According to r2SCAN + one-dimensional multiphonon theory with HSE06 coupling, C at an interstitial site in alpha-aluminum(III) oxide (net spin 0 μB at charge +2 and 1 μB at charge +1, in a metastable form at charge +2) (remark: the same atoms are lower as another defect; one charge is never the lowest (negative U); from an extrapolated curve; near or past the s-wave limit, so it only shows fast capture; such values missed their lab check badly, and real capture can be far faster) has a direct multiphonon capture cross-section at 300 K (electron capture at charge +2) of 1.9e-13 cm².

At the HSE06 + one-dimensional multiphonon theory level, Pt on Hf's site in HfZrO4 [Pc] (net spin 1 μB at charge -1 and 0 μB at charge -2, in a metastable form at charge -1) (remark: the host also self-traps holes; from an extrapolated curve; other routes probably dominate; near or past the s-wave limit, so it only shows fast capture; depends on where the coupling is taken; such values missed their lab check badly, and real capture can be far faster) shows a direct multiphonon capture cross-section at 300 K (hole capture at charge -2) of 3.8e-16 cm², a direct multiphonon capture cross-section at 150 K (hole capture at charge -2) of 2.2e-16 cm², a direct multiphonon capture cross-section at 450 K (hole capture at charge -2) of 8.2e-16 cm², a direct multiphonon capture coefficient at 300 K (hole capture at charge -2) of 2.8e-09 cm³/s and an activation energy of the capture cross-section near 300 K (hole capture at charge -2) of 0.04 eV.